Simulation summary

When K2NaUTe4 [P2/m] is calculated with r²SCAN+rVV10 shifted to the HSE06 gap, the calculated optical absorption onset relative to E_g is 0.04 eV, the E_onset (direct absorption, α = 10/μm) is 1.70 eV, the direct optical absorption coefficient α at λ = 589 nm is 18 per μm and the limiting efficiency of a 0.5-micrometre-thick solar cell based on the direct absorption spectrum is 30.3 %.

When KNa2DyCl6 [R3] is calculated with r²SCAN+rVV10 shifted to the HSE06 gap, the n(0) is 1.62, the high-frequency dielectric constant ε_∞ is 2.64, the n(589 nm) is 1.65, the optical anisotropy Δn in the long-wavelength limit is 0.001, the Δn at 589 nm is 0.001 and the Abbe number V_d is 45.

When Co(BrO4)2·6H2O [P-3m1] is calculated with r²SCAN+rVV10, the calculated energy band gap is 1.26 eV.

We ran DFT-r2SCAN on Na5MnS4 [Pmmn] and found that its number of electrons in occupied 3d states per Mn atom is 5.3, its barycentre of the filled part of the Mn 3d band referenced to the valence band edge E_v is -2.80 eV, its number of electrons in occupied 3p states per S atom is 5.2 and its barycentre of the filled part of the S 3p band referenced to the valence band edge E_v is -1.96 eV.

When GeOF2 [P21] is calculated with r²SCAN+rVV10 shifted to the HSE06 gap, the E_onset (direct absorption, α = 1/μm) is 6.54 eV, the calculated optical absorption onset relative to E_g is 0.21 eV, the E_onset (direct absorption, α = 10/μm) is 7.18 eV, the direct optical absorption coefficient α at λ = 589 nm is 0.00 per μm and the limiting efficiency of a 0.5-micrometre-thick solar cell based on the direct absorption spectrum is 0.0 %.

When Y3Ag5Zn6 [Immm] is calculated with DFT-r2SCAN, the average volume per atom is 18.9 Å^3/atom.

We ran DFT-r2SCAN on Ba2Pd5Sb [I4mm] and found that its PDOS(E_F) of barium 5d orbitals per eV per atom of Ba is 0.18, its PDOS(E_F) of palladium 4d orbitals per eV per atom of Pd is 0.40, its PDOS(E_F) of antimony 5s orbitals per eV per atom of Sb is 0.011 and its PDOS(E_F) of antimony 5p orbitals per eV per atom of Sb is 0.85.

When CaAgSn3 [Cm] is calculated with DFT-r2SCAN, the reflectivity for light of wavelength 450 nm is 64 %, the reflectivity for light of wavelength 550 nm is 57 %, the reflectivity for light of wavelength 633 nm is 59 % and the reflectivity for light of wavelength 650 nm is 60 %.

We ran DFT-r2SCAN on Ba2ZnSe2F2 [P-4m2] and found that its bulk/shear modulus ratio is 1.87, its longitudinal sound velocity is 4.08 km/s, its transverse sound velocity is 2.28 km/s, its average sound speed v_avg is 2.54 km/s, its characteristic Debye temperature Θ is 264 K and its minimal lattice thermal conductivity (k_min) is 0.59 W m⁻¹ K⁻¹.

When BiSb2Te4 [R-3m] is calculated with r²SCAN+rVV10, the plasma frequency is 4.43 eV, the root-mean-square Fermi velocity is 6.93 ×10⁵ m/s, the ρλ is 19.2 ×10⁻¹⁶ Ω m², the minimum plasma frequency is 3.27 eV, the ħω_p (max) is 4.91 eV and the ρλ product along the best axis is 16.4 ×10⁻¹⁶ Ω m².

We ran DFT-r2SCAN on Ni2RhSe4 [Imma] and found that its calculated energy band gap is 0.00 eV.

When CuMnTeO6 [Pc] is calculated with r²SCAN+U, the average Bader volume of Cu is 8.2 Å^3, the average Bader volume of Mn is 6.8 Å^3, the average Bader volume of Te is 8.6 Å^3 and the average Bader volume of O is 11.6 Å^3.